With rev-vdW-DF2, we obtain for a neutral Ag vacancy in Ba2SrAg2 in P4/mbm, #127 (relative to the pure elements, supercell of 30 atoms) (remark: doubtful: it includes the strain energy of another functional's geometry) a formation energy of 0.87 eV. With r²SCAN, we obtain for Sn at the Pd position in PdBiSe in P2_13, #198 (on 1 of 8 sublattice sites) a lattice constant a of 6.577 Å, a mean distance from the doped site to its 6 nearest neighbours of 2.906 Å and a change in volume per atom of 3.729 %. With HSE, we obtain for Br at the S position (site 3 of 3) in Rb2Ag4S3 in C2/m, #12 (on 1 of 12 sublattice sites) a theoretical widest gap near the Fermi level of 0.541 eV and a theoretical gap between filled and empty levels of 0.000 eV. Calculations on a neutral In vacancy (next to 6 In, 1 Ni and 7 Rh) in Rh5NiIn6 in P2/m, #10 (cell size N_atoms = 24) with r²SCAN yield a mean outward shift of the defect site's first shell of neighbours of -0.008 Å and a largest shift of a host atom of 0.178 Å.